At the HSE06 level, LaHfP2 (R-3m) shows a DOS near E_F (about ±0.2 eV) of 0.309 states/eV per atom and an average band velocity magnitude at E_F of 7.701 10⁵ m/s.
At the r2SCAN+rVV10 level, cubic Ni2ZrMg (Fm-3m, no. 225) (+0.75% shear strain between [001] and [110]) shows a DOS near E_F (about ±0.2 eV) of 0.684 states/eV per atom, an average band velocity magnitude at E_F of 4.851 10⁵ m/s, a total energy per atom referenced to zero strain of 0.186 meV atom⁻¹ and a tangential stress of 0.520 GPa.